Computed values

Calculations on the reaction CH2C(C)CH2* → CH2CC* + CH2* on Ru(10-11) with rev-vdW-DF2 (remark: this method missed its lab check) yield an E<sub>a</sub> from the adsorbed reactant of 0.74 eV.